First-principles data

[DFT-PBEsol] monoclinic S5SeSr4 (space group #8): directionally averaged hole effective mass (harmonic mean) = 0.445 m₀, isotropic shear modulus μ (Hill approximation) = 18.78 GPa, E_Hill = 49.48 GPa, isotropic Poisson ratio (VRH) = 0.317, polycrystalline P-wave velocity = 4.238 km/s
[DFT-r2SCAN] tetragonal BaGe2In4Si (space group #123): volume = 26 Å³ per atom
[BLYP] rhombohedral Ca2IInO6 (space group #146) (remark: doubtful: it includes the strain energy of another functional's geometry): formation enthalpy = -1.5 eV atom⁻¹
[r²SCAN+SOC] BaCuZnIn (space group R3m): mean density of states in a window of roughly ±0.2 eV centred on EF = 0.568 states/eV per atom, avg. Fermi velocity vF = 4.622 10⁵ m/s
[PET-OMAD-S (machine-learned potential)] trigonal AlB2N3 (space group #156), uniaxial strain ∥ [11-20]: +1%: volume = 7 Å³ per atom
[DFT-PBEsol] CaMgCd2O4 (space group Cmmm): isotropic shear modulus μ (Hill approximation) = 66.62 GPa, E_Hill = 172.2 GPa, frequency of the highest optical mode at Γ in the computed cell = 500.6 cm⁻¹, energy relative to the composition-weighted average of CaMg3O4 and CaCd3O4 in their Cmmm forms = 23.75 meV per atom, isotropic Poisson ratio (VRH) = 0.293, polycrystalline P-wave velocity = 6.177 km/s
[DFT-r2SCAN] monoclinic AsGaIn5PSb4 (space group #8): frequency of the highest optical mode at Γ in the computed cell = 294.4 cm⁻¹, energy relative to the composition-weighted average of In5GaAs2Sb4 and In5GaP2Sb4 in their Cm forms = -0.027 meV per atom
[HISS] hexagonal Ga2Pt3Sr (space group #191): mean density of states in a window of roughly ±0.2 eV centred on EF = 0.209 states/eV per atom, isotropic shear modulus μ (Hill approximation) = 70.68 GPa, E_Hill = 182.2 GPa, C11 = 228.2 GPa, C12 = 76.17 GPa, C13 = 102.8 GPa
[DFT-HSE06] tetragonal Cu6ScZr (space group #123): calculated bandgap energy = 0.0 eV
[DFT-PBEsol] rhombohedral In2MgO6Zn2 (space group #160) (remark: doubtful): average high-frequency dielectric constant = 4.967, isotropically averaged refractive index n(λ → ∞) = 2.229
[DFT-PBEsol] tetragonal CuLa2N2 (space group #139): lowest optical phonon frequency at Γ (imaginary shown as negative) = 117.4 cm⁻¹, phonon-limited basal-plane resistivity at 300 K = 18.31 μΩ cm, phonon-limited resistivity along the c axis at 300 K = 22.27 μΩ cm, λ = 0.286, average distance an electron travels between collisions at 300 K = 10.02 nm
[SG4] Sn2C (space group I-4m2): mean density of states in a window of roughly ±0.2 eV centred on EF = 0.381 states/eV per atom